DFT-r2SCAN predicts that an O atom (bonded to 2 Ga and 1 Zn; 2.85 Å from the defect) at an O vacancy (charge +2; the missing O was bonded to 1 Ga and 2 Zn; nearest metals Zn at 2.3 Å, Zn at 2.6 Å, Ga at 2.9 Å, Zn at 3.1 Å and Zn at 3.1 Å) in amorphous gallium zinc oxide with an atomic Ga:Zn ratio of 1:2 (remark: such values missed their lab check; a learned potential made the glass) has a nuclear quadrupole coupling constant C_Q of ¹⁷O of 4.26 MHz and an electric-field-gradient (EFG) asymmetry η of 0.58. DFT-r2SCAN predicts that an O atom (bonded to 3 Ga; 3.49 Å from the defect) at an O vacancy (charge +2; the missing O was bonded to 3 Ga; nearest metals Ga at 2.4 Å, Ga at 2.7 Å, Ga at 2.9 Å, Ga at 3.3 Å and Ga at 3.5 Å) in amorphous In-Ga-Zn oxide (In:Ga:Zn = 1:4:1) (remark: such values missed their lab check; a learned potential made the glass) has a nuclear quadrupole coupling constant C_Q of ¹⁷O of 6.28 MHz and an electric-field-gradient (EFG) asymmetry η of 0.25. LAK on r2SCAN geometries predicts that an O atom (bonded to 1 In and 3 Zn at 1.92 to 2.13 Å) in amorphous phase of In-Ga-Zn-O with 1:3:6 cation stoichiometry (quenched structure 5, no defects) (remark: such values missed their lab check; a learned potential made the glass) has a nuclear quadrupole coupling constant C_Q of ¹⁷O of -1.72 MHz. r2SCAN with semicore states predicts that an O atom (bonded to 2 In and 1 Zn at 1.93 to 2.23 Å) in amorphous indium zinc oxide with an atomic In:Zn ratio of 2:1 (quenched structure 5, no defects) (remark: such values missed their lab check; a learned potential made the glass) has a nuclear quadrupole coupling constant C_Q of ¹⁷O of 5.05 MHz. HSE06 on r2SCAN geometries predicts that an O atom (bonded to 3 Zn; to 4 Zn without the defect; 1.66 Å from the defect) at interstitial H (charge +1; as a hydroxyl; nearest metals Zn at 2.3 Å, Zn at 2.5 Å, In at 2.6 Å, In at 2.9 Å and Zn at 2.9 Å) in amorphous indium zinc oxide with an atomic In:Zn ratio of 1:3 (remark: such values missed their lab check; a learned potential made the glass; includes a lasting rearrangement of the glass) has a nuclear quadrupole coupling constant C_Q of ¹⁷O of 3.88 MHz. DFT-r2SCAN gives an O atom (bonded to 2 Ga and 1 Zn; 2.85 Å from the defect) at an O vacancy holding one H (charge -1; as H on metal; the missing O was bonded to 2 Ga and 1 Zn; nearest metals Zn at 1.7 Å, Ga at 1.7 Å, Ga at 2.1 Å, Zn at 3.4 Å and Ga at 3.5 Å) in amorphous gallium zinc oxide with an atomic Ga:Zn ratio of 1:1 (remark: such values missed their lab check; a learned potential made the glass; metals trap two of the electrons) a nuclear quadrupole coupling constant C_Q of ¹⁷O of 5.28 MHz and an electric-field-gradient (EFG) asymmetry η of 0.47. HSE06 on r2SCAN geometries predicts that an O atom (bonded to 1 In and 2 Ga; 3.97 Å from the defect) at interstitial H (charge +1; as a hydroxyl; nearest metals Ga at 2.4 Å, Ga at 2.5 Å, Ga at 2.6 Å, In at 2.8 Å and Ga at 2.8 Å) in amorphous In-Ga oxide (In:Ga = 1:5) (remark: such values missed their lab check; a learned potential made the glass; the sign means little, as η is near 1) has a nuclear quadrupole coupling constant C_Q of ¹⁷O of 4.64 MHz. LAK on r2SCAN geometries gives an O atom (bonded to 3 Ga at 1.81 to 1.98 Å) in amorphous gallium zinc oxide with an atomic Ga:Zn ratio of 5:1 (quenched structure 5, no defects) (remark: such values missed their lab check; a learned potential made the glass) a nuclear quadrupole coupling constant C_Q of ¹⁷O of 5.49 MHz. LAK on r2SCAN geometries gives an O atom (bonded to 2 In and 2 Zn; 3.50 Å from the defect) at an O vacancy with one H 3.4 Å away (charge -1; as H on metal; the missing O was bonded to 2 In, 1 Ga and 1 Zn; the metals nearest to the vacant site are In at 1.5 Å, In at 1.8 Å, In at 2.6 Å, In at 2.8 Å and Ga at 3.4 Å) in amorphous In-Ga-Zn oxide (In:Ga:Zn = 2:3:1) (remark: such values missed their lab check; a learned potential made the glass; metals trap two of the electrons, and in HSE06 such forms are almost never as stable as charge +1; the sign means little, as η is near 1) a nuclear quadrupole coupling constant C_Q of ¹⁷O of 1.19 MHz. HSE06 on r2SCAN geometries predicts that an O atom (bonded to 2 In and 2 Zn; 2.93 Å from the defect) at interstitial H (charge -1; as a hydroxyl; nearest metals Zn at 2.5 Å, Zn at 2.7 Å, In at 2.8 Å, In at 2.8 Å and In at 3.0 Å) in amorphous indium zinc oxide with an atomic In:Zn ratio of 1:1 (remark: such values missed their lab check; a learned potential made the glass; it may ionize in a larger cell; metals trap two of the electrons, and in HSE06 such forms are almost never as stable as charge +1) has a nuclear quadrupole coupling constant C_Q of ¹⁷O of -3.32 MHz. HSE06 on r2SCAN geometries gives an O atom (bonded to 2 Ga and 1 Zn; 3.43 Å from the defect) at an O vacancy with one H 3.5 Å away (charge -1; as H on metal; the missing O was bonded to 2 In and 1 Zn; the metals nearest to the vacant site are In at 1.6 Å, Zn at 1.7 Å, Zn at 1.8 Å, In at 3.6 Å and Zn at 4.0 Å) in amorphous phase of In-Ga-Zn-O with 2:1:2 cation stoichiometry (remark: such values missed their lab check; a learned potential made the glass; metals trap two of the electrons, and in HSE06 such forms are almost never as stable as charge +1) a nuclear quadrupole coupling constant C_Q of ¹⁷O of 4.06 MHz. LAK on r2SCAN geometries gives an O atom (bonded to 1 Ga and 2 Zn; 3.48 Å from the defect) at an O vacancy holding one H (charge +1; as H on metal; the missing O was bonded to 2 Ga and 2 Zn; nearest metals Ga at 2.2 Å, Zn at 2.4 Å, Ga at 2.4 Å, Zn at 2.6 Å and Ga at 3.5 Å) in amorphous gallium zinc oxide with an atomic Ga:Zn ratio of 2:1 (remark: such values missed their lab check; a learned potential made the glass) a nuclear quadrupole coupling constant C_Q of ¹⁷O of 4.87 MHz. DFT-r2SCAN gives an O atom (bonded to 3 In and 1 Ga; 3.24 Å from the defect) at interstitial H (charge -1; as a hydroxyl; nearest metals In at 2.5 Å, In at 2.5 Å, Ga at 2.5 Å, Ga at 2.6 Å and In at 2.6 Å) in amorphous indium gallium oxide with an atomic In:Ga ratio of 1:2 (remark: such values missed their lab check; a learned potential made the glass; metals trap two of the electrons, and in HSE06 such forms are almost never as stable as charge +1; the sign means little, as η is near 1) a nuclear quadrupole coupling constant C_Q of ¹⁷O of 3.67 MHz and an electric-field-gradient (EFG) asymmetry η of 0.96. HSE06 on r2SCAN geometries gives an O atom (bonded to 1 In, 1 Ga and 2 Zn; 3.12 Å from the defect) at interstitial H (charge +1; as a hydroxyl; nearest metals Ga at 2.2 Å, Zn at 2.4 Å, Zn at 2.6 Å, Ga at 2.9 Å and In at 2.9 Å) in amorphous phase of In-Ga-Zn-O with 2:1:3 cation stoichiometry (remark: such values missed their lab check; a learned potential made the glass; the sign means little, as η is near 1) a nuclear quadrupole coupling constant C_Q of ¹⁷O of 1.46 MHz. r2SCAN with semicore states predicts that an O atom (bonded to 3 In and 1 Zn at 1.90 to 2.35 Å) in amorphous phase of In-Ga-Zn-O with 3:1:1 cation stoichiometry (quenched structure 7, no defects) (remark: such values missed their lab check; a learned potential made the glass; the sign means little, as η is near 1) has a nuclear quadrupole coupling constant C_Q of ¹⁷O of 3.14 MHz. HSE06 on r2SCAN geometries gives an O atom (bonded to 2 In and 1 Ga; to 2 In and 2 Ga without the defect; 3.40 Å from the defect) at interstitial H (charge -1; as a hydroxyl; nearest metals In at 2.8 Å, In at 2.9 Å, Ga at 2.9 Å, In at 3.0 Å and In at 3.1 Å) in amorphous indium gallium oxide with an atomic In:Ga ratio of 2:1 (remark: such values missed their lab check; a learned potential made the glass; metals trap two of the electrons, and in HSE06 such forms are almost never as stable as charge +1; includes a lasting rearrangement of the glass; the sign means little, as η is near 1) a nuclear quadrupole coupling constant C_Q of ¹⁷O of -4.85 MHz. r2SCAN with semicore states predicts that an O atom (bonded to 3 Ga at 1.85 to 2.04 Å) in amorphous Ga2O3 (quenched structure 8, no defects) (remark: such values missed their lab check; a learned potential made the glass) has a nuclear quadrupole coupling constant C_Q of ¹⁷O of 5.62 MHz. DFT-r2SCAN predicts that an O atom (bonded to 3 In and 1 Ga; 2.51 Å from the defect) at an O vacancy holding one H (charge +1; as H on metal; the missing O was bonded to 2 In, 1 Ga and 1 Zn; nearest metals Ga at 1.8 Å, Zn at 2.1 Å, In at 2.2 Å, In at 2.5 Å and In at 3.4 Å) in amorphous phase of In-Ga-Zn-O with 3:2:1 cation stoichiometry (remark: such values missed their lab check; a learned potential made the glass) has a nuclear quadrupole coupling constant C_Q of ¹⁷O of 2.66 MHz and an electric-field-gradient (EFG) asymmetry η of 0.89. LAK on r2SCAN geometries gives an O atom (bonded to 4 In at 2.14 to 2.27 Å) in amorphous In-Zn oxide (In:Zn = 5:1) (defect-free, quenched sample 3) (remark: such values missed their lab check; a learned potential made the glass) a nuclear quadrupole coupling constant C_Q of ¹⁷O of 1.50 MHz. HSE06 on r2SCAN geometries gives an O atom (bonded to 1 Ga and 2 Zn; 3.90 Å from the defect) at an O vacancy holding one H (charge -1; as H on metal; the missing O was bonded to 2 In and 2 Zn; nearest metals Zn at 1.7 Å, Zn at 2.0 Å, In at 2.1 Å, In at 2.1 Å and In at 3.1 Å) in amorphous phase of In-Ga-Zn-O with 1:1:2 cation stoichiometry (remark: such values missed their lab check; a learned potential made the glass; it may ionize in a larger cell; metals trap two of the electrons, and in HSE06 such forms are almost never as stable as charge +1) a nuclear quadrupole coupling constant C_Q of ¹⁷O of 4.76 MHz. HSE06 on r2SCAN geometries predicts that an O atom (bonded to 2 In and 2 Zn; to 2 In and 1 Zn without the defect; 2.61 Å from the defect) at interstitial H (charge -1; as H on metal; nearest metals Zn at 1.7 Å, Zn at 1.9 Å, In at 2.3 Å, Ga at 2.4 Å and Zn at 3.1 Å) in amorphous phase of In-Ga-Zn-O with 5:1:3 cation stoichiometry (remark: such values missed their lab check; a learned potential made the glass; usually not the lowest form at this charge) has a nuclear quadrupole coupling constant C_Q of ¹⁷O of 4.10 MHz. HSE06 on r2SCAN geometries gives an O atom (bonded to 3 In and 1 Zn; to 2 In and 2 Zn without the defect; 3.67 Å from the defect) at interstitial H (charge -1; as a hydroxyl; nearest metals Zn at 2.4 Å, Zn at 2.5 Å, Zn at 2.5 Å, Zn at 2.5 Å and In at 3.1 Å) in amorphous indium zinc oxide with an atomic In:Zn ratio of 1:2 (remark: such values missed their lab check; a learned potential made the glass; it may ionize in a larger cell; metals trap two of the electrons, and in HSE06 such forms are almost never as stable as charge +1; includes a lasting rearrangement of the glass) a nuclear quadrupole coupling constant C_Q of ¹⁷O of -1.79 MHz. LAK on r2SCAN geometries gives an O atom (bonded to 2 In and 1 Ga; 3.51 Å from the defect) at an O vacancy with one H 3.7 Å away (charge -1; as H on metal; the missing O was bonded to 2 In and 1 Ga; the metals nearest to the vacant site are In at 2.0 Å, In at 2.0 Å, In at 3.4 Å, In at 3.4 Å and In at 3.5 Å) in amorphous In-Ga oxide (In:Ga = 3:1) (remark: such values missed their lab check; a learned potential made the glass; metals trap two of the electrons, and in HSE06 such forms are almost never as stable as charge +1) a nuclear quadrupole coupling constant C_Q of ¹⁷O of 4.59 MHz. DFT-r2SCAN gives an O atom (bonded to 4 In; 2.52 Å from the defect) at an O vacancy holding one H (charge -1; as H on metal; the missing O was bonded to 4 In; nearest metals In at 2.0 Å, In at 2.1 Å, In at 2.3 Å, In at 2.4 Å and In at 3.8 Å) in amorphous indium gallium oxide with an atomic In:Ga ratio of 1:1 (remark: such values missed their lab check; a learned potential made the glass; it may ionize in a larger cell; metals trap two of the electrons, and in HSE06 such forms are almost never as stable as charge +1) a nuclear quadrupole coupling constant C_Q of ¹⁷O of -3.21 MHz and an electric-field-gradient (EFG) asymmetry η of 0.41.